Calculated properties

With PET-OMAD-S (machine-learned potential), we obtain for ZnCd2SeTe2 [No. 44] a heat of formation of -0.44 eV per atom.

With MACE-MPA-0+D3(BJ) (machine-learned potential), we obtain for ordered CuScSe0.5S0.5Te [No. 5] a heat of formation of -0.93 eV per atom.

With r²SCAN, we obtain for HgZn4Se4Te [Imm2] a heat of formation of -0.67 eV per atom.

With PBEsol, we obtain for Bi2Sr2O7 [No. 74] a heat of formation of -1.77 eV per atom.